{"compound": "Al₇BN₈", "space_group": "Cm", "system": "W_{Al}, an ordered alloy, on the 4b site with 4 N neighbours at a mean 1.90 Å", "method": "r2SCAN", "distance from the W atom to its nearest neighbour, N (charge -1) [Å]": 2.05, "displacement of the W atom from the lattice site (charge -1) [Å]": 0.31}
{"compound": "surface reaction cyclo[C(CH₂CH₃)CH₂CH₂CH₂CH₂](ads) → cyclo[C(CH₂CH₃)CH₂CH₂CH₂CH](ads) + H(ads) on Ir(211)", "method": "rev-vdW-DF2", "C-H distance in the transition state (breaking bond) [Å]": 1.35, "magnitude of the transition state's imaginary frequency (rigid slab) [cm-1]": 285, "net Bader charge on the adsorbate in the transition state [e]": 0.10, "zero-point correction to the forward barrier [eV]": -0.10}